GGA-PBEsol run on alpha-Li3Sb finished: density = 3.072 g/cm³, mean distance to the nearest neighbour = 2.680 Å, mean distance from Sb to its 11 nearest neighbours = 2.873 Å; vs measured: density = 2.98 g/cm³ (α, X-ray density)
r²SCAN run on MgCd2Y3Cu3 in Amm2 finished: density = 6.254 g/cm³, mean distance to the nearest neighbour = 2.810 Å, lattice constant a = 3.922 Å, lattice constant b = 12.89 Å, lattice constant c = 7.420 Å, mean distance from Mg to its 12 nearest neighbours = 3.097 Å
rVV10 run on TiCr2Te5S in Cm finished: density = 5.838 g/cm³, mean distance to the nearest neighbour = 2.602 Å, lattice constant a = 14.41 Å, lattice constant b = 3.757 Å, lattice constant c = 9.011 Å, β of the conventional cell = 106.5 °
GGA-PBEsol run on Ca4ZnCdN4 in Cmmm finished: density = 4.024 g/cm³, mean distance to the nearest neighbour = 2.117 Å, lattice constant a = 5.015 Å, lattice constant b = 12.95 Å, lattice constant c = 5.009 Å, mean distance from Zn to its 2 nearest neighbours = 1.838 Å